DFT results

* cubic SiC in F4̄3m, nitrogen on the carbon sublattice at the C-core Lomer dislocation, Burgers vector 1/2⟨110⟩, line along ⟨110⟩, glide plane (001), core structure: 5/7 ring, one defect per 12.3 Å of line: HSE06 on r2SCAN geometries (remark: the same calculation in r2SCAN missed its lab check in Si; the crystal between the cell's cores is strongly sheared) binding energy to the dislocation in charge state +1 (positive = attractive) 0.98 eV
* cubic GaAs in F4̄3m, Ga vacancy at the As-core 30° Shockley partial, Burgers vector 1/6⟨112⟩, line along ⟨110⟩, glide plane (111), core structure: glide set, with its core atoms paired along the line, one defect per 16.0 Å of line: HSE06 on r2SCAN geometries (remark: the same calculation in r2SCAN missed its lab check in Si; includes the potential of a charged line, which depends on the cell) binding energy to the dislocation in charge state -2 (positive = attractive) 1.21 eV, binding energy to the dislocation in charge state +1 (positive = attractive) 1.21 eV, binding energy to the dislocation in charge state -1 (positive = attractive) 1.34 eV, binding energy to the dislocation in charge state -3 (positive = attractive) 1.11 eV
* cubic Ta in Im3̄m, Rh_Ta at the 1/2⟨111⟩ screw dislocation, Burgers vector b = 1/2⟨111⟩, ξ = ⟨111⟩, linear defect density of 1 per 8.5 Å: RPBE on PBEsol geometries (remark: the same calculation in r2SCAN missed its lab check; only the best place tried, as it's hardly bound or is repelled) dislocation binding energy Eb (Eb > 0 means attraction) -0.03 eV
* Si in Fd-3m, Pb on Si's site at the 30° Shockley partial, Burgers vector 1/6⟨112⟩, line along ⟨110⟩, glide plane (111), core structure: glide set, with its core atoms paired along the line, one defect per 15.4 Å of line: DFT (r2SCAN) (remark: this method missed its lab check) binding energy to the dislocation in charge state 0 (positive = attractive) 0.41 eV
* cubic Mo in Im3̄m, substitutional Zn on the Mo site at the 1/2⟨111⟩ edge dislocation, b = 1/2⟨111⟩, ξ ∥ ⟨112⟩, (110) glide plane, defect repeated periodically every 7.7 Å along the line: DFT-PBEsol (remark: the same calculation in r2SCAN missed its lab check in other metals) dislocation binding energy Eb (Eb > 0 means attraction) 0.78 eV
* cubic W in Im3̄m, substitutional Sc on the W site at the 1/2⟨111⟩ edge dislocation, b = 1/2⟨111⟩, ξ ∥ ⟨112⟩, (110) glide plane, defect repeated periodically every 7.7 Å along the line: DFT-PBEsol (remark: the same calculation in r2SCAN missed its lab check) dislocation binding energy Eb (Eb > 0 means attraction) 1.00 eV
* hexagonal Ru in P6₃/mmc, O interstitial at a prismatic ⟨a⟩ edge dislocation, b = 1/3⟨11-20⟩, line direction [0001], slip plane (11̄00), one defect per 8.5 Å of dislocation line: r2SCAN on PBEsol geometries (remark: this method missed its lab check in other metals) dislocation binding energy Eb (Eb > 0 means attraction) 2.45 eV
* cubic Ge in Fd3̄m, Ge-site B impurity at the 90-degree Shockley partial dislocation, Burgers vector 1/6⟨112⟩, line along ⟨110⟩, glide plane (111), core structure: glide set, with the double-period reconstruction, one defect per 16.1 Å of line: dielectric-dependent r2SCAN hybrid on r2SCAN geometries (remark: the same calculation in r2SCAN missed its lab check in Si; an electronic state is unsure) binding energy to the dislocation in charge state -1 (positive = attractive) 0.37 eV